Computed values

compound; case; theory; remark; log10 of the pre-exponential factor for the reaction from the adsorbed state in s⁻¹ at 250 °C; log10 of the surface reaction rate constant relative to the adsorbed state, k in s⁻¹, T = 250 °C
amorphous SiO2 with 4.1 OH per nm²; reaction O-H* + SiH3(NiPr2) → O-SiH2(NiPr2)* + H2 (SiH3(NiPr2) = (diisopropylamino)silane), 1.45 nm² cell, gas at 10 Pa; transition-state theory on r2SCAN+rVV10; "this method missed its lab check on sticking probabilities; one patch of a glass that a learned potential made; the adsorbed and transition states count from slightly different forms of the surface; the slab has a lower form; with estimated vibrations"; 12.5; -3.8